Simulation summary

Q: What does r²SCAN+rVV10 give for LiCuNiF6 (R-3)?
A: The enthalpy of formation is -2.24 eV/atom.

Task: estimate the r²SCAN+rVV10 result for Ag2BaLi2 (I4/mmm, no. 139).
Answer: enthalpy of formation -0.14 eV/atom

Q: What does r²SCAN+U give for LaMn2AsF4 (P3m1)?
A: The enthalpy of formation is -2.65 eV/atom.

Q: What does HSEsol give for CdTl4F6 (R-3, no. 148)?
A: The enthalpy of formation is -1.85 eV/atom.

Task: estimate the r²SCAN result for AlCu (Cmcm, no. 63).
Answer: enthalpy of formation -0.18 eV/atom
In experiments on AlCu (C2/m), the formation enthalpy is -9.8 kcal/mol, or -0.212 eV/atom (298 K).

Q: What does HSE06 give for BeB2O4 (Cc)?
A: The enthalpy of formation is -2.59 eV/atom.

Q: What does r²SCAN give for Th3GeO4 (P-3m1, no. 164)?
A: The enthalpy of formation is -3.06 eV/atom.

Task: estimate the PBE result for EuMg (Cmcm).
Answer: enthalpy of formation -0.06 eV/atom

Q: What does r²SCAN give for LuLiO2 (R-3m, no. 166)?
A: The enthalpy of formation is -3.11 eV/atom.

Q: What does r²SCAN+U give for Na2Ni3P2O10H2 (C2/m, no. 12)?
A: The enthalpy of formation is -1.94 eV/atom.

Task: estimate the r²SCAN result for ThSbN (P4/nmm, no. 129) (spin-restricted).
Answer: enthalpy of formation -1.48 eV/atom

Task: estimate the r²SCAN result for pyrochlore Sc2Mn2O7.
Answer: enthalpy of formation -2.87 eV/atom